DFT results

In at the Si position (InSi) in cubic CoSi₂ (space group Fm-3m) was studied in PBEsol (remark: not checked against measurements), where its ΔE_f relative to the most stable In site (Co-rich limit set by E_f = 0 for a native defect) equals 0.00 eV, its ΔE_f relative to the most stable In site (Si-rich limit set by E_f = 0 for a native defect) equals 0.00 eV and its defect formation energy relative to the lowest-energy In site, with chemical potentials halfway between their extremes equals 0.00 eV.
gaseous AlHMeCl (name: chlorohydrido(methyl)aluminium) was studied in r²SCAN-D4//ωB97X-D3(BJ) (remark: not checked against measurements), where its adiabatic electron affinity EA_ad equals 0.59 eV and its vertical detachment energy (VDE) of the anion equals 1.47 eV.
Within BEEF-vdW on rev-vdW-DF2 geometries, an ordered monolayer of the thiol C12H23F3S (R-SH → RS* + ½ H2, R = 12,12,12-trifluorododecyl) on bare Co(0001) substrate (surface density 4.76 molecules per nm², 1 in each cell) (remark: not checked against measurements) is found to have a grafting energy per molecule from the vapour onto the ungrafted surface (favourable when negative) of -1.99 eV and a work function of the unfunctionalized surface of 5.13 eV.
Within r2SCAN, titanium at the Σ3 (110) twist boundary in body-centered cubic molybdenum (segregation site: most open Mo, boundary area per solute atom = 0.84 nm²) (remark: this method missed its lab check) is found to have a segregation energy relative to a substitutional site in bulk Mo (negative = favorable segregation) of 0.19 eV.
The B-Na pair (B(Si)–Naᵢ) in α-quartz SiO₂ (charge 0, C1 symmetry, local vibrational mode: the 3rd highest of 3, in a phonon gap) was studied in r2SCAN (remark: may lie within the host's longitudinal optical band), where its polar angle θ of the displacement relative to c (defect B) equals 66 deg.
aqueous [Hg(C3H4N2)(OH)(H2O)2]⁺ (seesaw, singlet, ligand bound by 1 ring N, protonated at ring N; ligand, in any protonation state: pyrazole) was studied in ωB97M-V/SMD//B3LYP-D4 with 12 explicit outer waters (remark: a structure keeps a stray imaginary mode), where its summed IAO partial charge of the outer waters equals 0.15 e.
Within B3LYP-D4/C-PCM with no outer waters, the aqueous species In(C₄H₄NO₂)(H₂O)₅²⁺ (octahedral, singlet, ligand bound by 1 amide N; ligand, in any protonation state: succinimidate) is found to have a bond length from In to the ligand's amide N of 2.186 Å, a shortest In–OH2 bond length of 2.199 Å and a max. indium–water bond length r(In–O_w) of 2.237 Å.
The C-Mg pair (CSi–MgSi) in β-Si₃N₄ (charge -2, C1 symmetry, local vibrational mode: the 2nd highest of 3 found about its light atoms) was studied in r2SCAN (remark: further local modes may be missing), where its harmonic vibrational wavenumber equals 1197 cm^-1 and its harmonic wavenumber ν̃ with the defect's carbon-12 atom replaced by carbon-13 equals 1190 cm^-1.
Within r2SCAN, C at the O position (CO) in beta-Ga₂O₃ (space group C2/m) (at the O site with 3 Ga neighbors (average distance 1.87 Å), spin moment 0 μB in the 0 charge state and 1 μB in the -1 charge state) (remark: such energies were too low in their lab check) is found to have an E_abs for electron photoemission to the conduction band from q = -1 (vertical) of 1.84 eV.
the isolated neutral Ru–Au diatomic system (lowest electronic state located, positive if the negative end points away from Au) was studied in scalar-relativistic r²SCAN, where its dipole moment at R = 0.4 Å equals -0.22 D, its dipole moment at R = 0.45 Å equals -1.05 D, its dipole moment at R = 0.5 Å equals -3.39 D, its dipole moment at R = 0.6 Å equals -3.83 D, its dipole moment at R = 0.7 Å equals -1.66 D and its dipole moment at R = 0.8 Å equals -1.13 D.
Within r²SCAN-D4//PBE0-D3(BJ), the gas-phase reaction Ir(iPr-amd)(CO)2 → Ir(iPr-amd)(CO) + CO (iPr-amd: N,N'-diisopropylacetamidinato) (remark: not checked against measurements) is found to have a BDE at 298 K of 305.2 kJ/mol.
Within B3LYP-D4/C-PCM, the intermediate in the aqueous cleavage of the Si-F bond of Si(OH)2F-F by water (helped by HF) (3 further explicit waters, etchant at 1 mol/L, associative path; at this point: adduct) is found to have a Si–F(leaving group) distance of 1.689 Å.
Within HSE06 on r²SCAN geometries, an O atom (bonded to 2 In and 1 Ga; to 1 In, 1 Ga and 2 Zn without the defect; 2.12 Å from the defect) at an O vacancy holding two H (charge +2; as one H on metal and a hydroxyl; the missing O was bonded to 1 In, 1 Ga and 2 Zn; nearest metals Zn at 1.7 Å, Ga at 2.0 Å, Zn at 2.1 Å, In at 3.0 Å and Ga at 3.4 Å) in a-InGaZnO (In:Ga:Zn = 3:1:2) (remark: such values missed their lab check; a learned potential made the glass; includes a lasting rearrangement of the glass) is found to have a NQCC C_Q for ¹⁷O of 5.33 MHz.
Within transition-state theory on optB88-vdW//r²SCAN+rVV10, H2O adsorbed on a full inhibitor layer of methanethiol (bound by MeSH → CH3S* + ½ H2; 6.1 per nm²) on clean copper (111) surface (1.48 nm² surface unit cell) (remark: r2SCAN+rVV10 missed its lab check on layers' densities and losses) is found to have a molecular desorption activation energy from the local Arrhenius slope at 250 °C of 0.17 eV, a common logarithm of k_des in s⁻¹ for the molecularly adsorbed species leaving intact at 150 °C of 11.9, a common logarithm of k_des in s⁻¹ for the molecularly adsorbed species leaving intact at 250 °C of 12.4, a common logarithm of k_des in s⁻¹ for the molecularly adsorbed species leaving intact at 350 °C of 12.6 and a common logarithm of k_des in s⁻¹ for the molecularly adsorbed species leaving intact at 450 °C of 12.8.
Within B2GP-PLYP-D3(BJ)//ωB97X-D3(BJ), the reaction GeH(NH₂)₂(g) → GeH(NH₂)(g) + NH₂(g) (remark: not checked against measurements) is found to have a bond strength (BDE, 0 K) of 1.85 eV.
The reaction O-[C5H13O2Si]* + Hf(NEtMe)4 → O-Hf(NEtMe)3* + [C5H13O2Si]NEtMe* (Hf(NEtMe)4 = tetrakis(ethylmethylamido)hafnium) at a full inhibitor layer of trimethoxy(propyl)silane (bound by Si(nPr)(OMe)3 + H* → SiC5H13O2* + CH4O; 2.5 per nm²), less one molecule per cell, on non-crystalline HfO₂ with 6.7 surface OH groups per square nanometer (1.19 nm² surface unit cell) was studied in rev-vdW-DF2//r²SCAN+rVV10 (remark: not checked against measurements; an unconfirmed saddle; one patch of a glass that a learned potential made), where its energy of the transition state with respect to the separated reactants equals 1.06 eV.